titanium nitride, neutral H interstitial defect, 32 atoms/cell by WC => DOS near E_F (about ±0.4 eV) 0.392 states/eV per atom
Nb2ZrCN2 [C2/m] by r²SCAN => DOS near E_F (about ±0.4 eV) 0.347 states/eV per atom
MoW3B8 [P3m1], neutral Mo monovacancy, 48 atoms/cell by optB88-vdW => DOS near E_F (about ±0.4 eV) 0.271 states/eV per atom
BiRh2 [Fm-3m], neutral Rh self-interstitial, 24 atoms/cell by PBEsol => DOS near E_F (about ±0.4 eV) 0.521 states/eV per atom
WTaN2 [P-6m2], O dopant on a N site, 5.56% O-doped by PBE => DOS near E_F (about ±0.4 eV) 0.399 states/eV per atom
Ga3Te4 [I4_1/amd], Ge dopant on a Ga site (6-fold site), 1-in-12 replacement by r²SCAN => DOS near E_F (about ±0.4 eV) 0.261 states/eV per atom
GaTa3Be [C2/m], Sn dopant on a Ga site, 1-in-6 replacement by PBEsol => DOS near E_F (about ±0.4 eV) 0.506 states/eV per atom
Si2CGe [P-4m2], neutral Si-on-Ge antisite defect, -1% biaxial strain in the (001) plane of the ordered structure, 32-atom supercell by PBEsol => DOS near E_F (about ±0.4 eV) 0.200 states/eV per atom